First-principles data

| crystal | system | method | remark | integrated spin density summed over all S sites [electrons] | integrated spin density summed over all Si sites [electrons] | integrated spin density summed over all Sn sites [electrons] |
|---|---|---|---|---|---|---|
| silicon | S–Sn defect pair (SSi–SnSi), q = +1, S = 1/2, approximately C_3v symmetry | PBEsol on HSE06 geometries | probably depends on the cell's size | 0.05 | 0.89 | 0.06 |